First-principles data

DFT-LDA run on (110)-oriented chalcopyrite BeGeAs₂ surface, 7.6 Å thick film finished: valence band maximum below the vacuum level = 5.16 eV
r²SCAN+D3(BJ)-ATM run on (001)-oriented CuZrF₆ surface (C2/m, #12), 8.3 Å thick film finished: valence band maximum below the vacuum level = 8.57 eV
DFT-LDA run on (010)-oriented CsHS₂O₇ surface (P-1, #2), 7.6 Å thick film finished: valence band maximum below the vacuum level = 7.88 eV
DFT (r2SCAN) run on SC16 GaAs (Pa-3), (001) surface, 10.4 Å film finished: valence band maximum below the vacuum level = 5.03 eV; vs measured: GaAs (F-43m): ionisation energy 5.25 eV ((001) face, c(4x4) reconstruction, work function plus Fermi level position 0.4 eV)
hybrid DFT (HSE06) run on (110)-oriented zinc-blende LiCl surface, 3.8 Å thick film finished: valence band maximum below the vacuum level = 8.79 eV
hybrid DFT (HSE06) run on (100)-oriented K₂NaTiOF₅ surface (I4mm, #107), 8.8 Å thick film finished: valence band maximum below the vacuum level = 8.09 eV
MS0 run on YHBrI (P-3m1, #164), two-dimensional (2D) nanosheet, 2-layer slab finished: valence band maximum below the vacuum level = 6.50 eV
DFT-LDA run on GaTe (R-3m, #166), two-dimensional (2D) nanosheet, 1-layer-thick film finished: valence band maximum below the vacuum level = 5.47 eV; vs measured: GaTe (C2/m): ionisation energy 4.95 eV
DFT (PBEsol) run on (100)-oriented CdIn₂GeAs₄ surface (I-42m, #121), 6.0 Å thick film finished: valence band maximum below the vacuum level = 4.83 eV
hybrid DFT (HSE06) run on Li2O (P42/mnm), (001) surface, 9.2 Å film finished: valence band maximum below the vacuum level = 5.79 eV
hybrid DFT (HSE06) run on PbTe2 (Pnnm), (001) surface, 9.5 Å film finished: valence band maximum below the vacuum level = 4.72 eV
HISS+SOC run on (100)-oriented SrMg₂O₃ surface (Immm, #71), 10.0 Å thick film finished: valence band maximum below the vacuum level = 5.89 eV